With r2SCAN, we obtain for Zn at the Σ13 symmetric tilt grain boundary of fcc Cu with boundary plane (431) and tilt axis [-111] (one impurity atom per 0.98 nm²) (remark: only its sign was checked against measurements) a change in ideal work of separation per segregant atom, Rice-Wang thermodynamic model, segregant remaining at its as-fractured site (negative if embrittling) of -0.06 eV and a W_sep(segregated) − W_sep(clean), as-cleaved solute position of -0.01 J/m^2. Calculations on Na-doped Σ5 (210)[001] symmetric tilt grain boundary of bcc Mo (one impurity atom per 0.89 nm²) with PBEsol (remark: only its sign in r2SCAN was checked against measurements) yield a change in ideal work of separation per segregant atom, Rice-Wang thermodynamic model, segregant remaining at its as-fractured site (negative if embrittling) of -2.09 eV.